## orthorhombic Ta₂O₅ (Pmm2), +2% (100) biaxial strain
DFT (PBE) results
longest O bond length in the first coordination shell: 2.275 angstrom
out-of-plane strain normal to (100): -0.331 %

## orthorhombic CuBiO₂ (Immm), -2.25% (010) biaxial strain
DFT (r2SCAN) results
longest O bond length in the first coordination shell: 1.804 angstrom
out-of-plane strain normal to (010): 1.188 %

## KLaHf2O6 (Amm2), at 8 GPa
DFT (PBEsol) results
longest O bond length in the first coordination shell: 2.060 angstrom
relative volume variation: -4.389 %

## monoclinic ordered Hf₀.₅Zr₀.₅O₂ (Pc), uniaxial [001] strain of -1.6%
DFT (PBEsol) results
longest O bond length in the first coordination shell: 2.242 angstrom
mean transverse normal strain: 0.435 %

## Hf2ZrNbO8 (Pmm2), +2% biaxial strain in the (001) plane
DFT (PBE) results
longest O bond length in the first coordination shell: 2.094 angstrom
out-of-plane strain normal to (001): -0.809 %

## monoclinic TiSiO₄ (P2), uniaxial [001] strain of -1.5%
DFT (PBEsol) results
longest O bond length in the first coordination shell: 1.812 angstrom
mean transverse normal strain: 0.085 %

## monoclinic ordered Ge₀.₂₅Si₀.₇₅O₂ (C2/m), +2% (100) biaxial strain
DFT (PBEsol) results
longest O bond length in the first coordination shell: 1.906 angstrom
out-of-plane strain normal to (100): -1.823 %

## orthorhombic BaPbO₂ (Pma2), uniaxial [100] strain of +2%
rev-vdW-DF2 results
longest O bond length in the first coordination shell: 2.248 angstrom
mean transverse normal strain: -0.550 %

## monoclinic Ag₂PdP₂O₇ (C2/c), -2% (010) biaxial strain
DFT (PBE) results
longest O bond length in the first coordination shell: 1.622 angstrom
out-of-plane strain normal to (010): 3.726 %

## monoclinic ordered W₀.₅Mo₀.₅O₃ (P2₁/m), -0.75% (001) biaxial strain
rev-vdW-DF2 results
longest O bond length in the first coordination shell: 2.000 angstrom
out-of-plane strain normal to (001): 1.259 %

## orthorhombic SrCaTi₂O₆ (Cmcm)
DFT (PBE) results
longest O bond length in the first coordination shell: 1.987 angstrom

## monoclinic Mg₃CdZn₄O₈ (Pm), pressurized to 6 GPa
DFT (PBE) results
longest O bond length in the first coordination shell: 2.229 angstrom
relative volume variation: -4.503 %

## distorted inverse spinel LiCuVO₄, -3% (010) biaxial strain
DFT (PBEsol) results
longest O bond length in the first coordination shell: 2.061 angstrom

## NbOsO4 (Cmmm), +2% uniaxial strain along [100], other dimensions held
DFT (r2SCAN) results
remark: doubtful
longest O bond length in the first coordination shell: 2.044 angstrom

## MgZn6O7 (Cm), +1.5% biaxial strain in the (001) plane
DFT (PBE) results
longest O bond length in the first coordination shell: 2.019 angstrom
out-of-plane strain normal to (001): -1.925 %

## WMo3O12 (Pm), -1% uniaxial strain along [100]
rVV10 results
longest O bond length in the first coordination shell: 1.965 angstrom
mean transverse normal strain: 0.325 %